| Crystal | Symmetry | System | Functional | Remark | Equilibrium E$_a$ for Ti-vacancy-assisted diffusion from the ground-state site, Ti-rich [eV] | Activation energy for Ti-vacancy-mediated diffusion at equilibrium under Si-rich conditions, referenced to the most stable site [eV] |
|---|---|---|---|---|---|---|
| TiSi2 | Cmcm | dissolved Os, rich limits set by the pure elements or spontaneous vacancies, ignoring other compounds | PBEsol on r²SCAN geometries | the same calculation in r2SCAN missed its lab check; this route is in doubt | 10.32 | 5.28 |
| titanium monosilicide (TiSi) | Pnma | Os in solid solution, rich limits set by the pure elements or spontaneous vacancies, ignoring other compounds | RPBE on r²SCAN geometries | the same calculation in r2SCAN missed its lab check | 7.57 | 4.21 |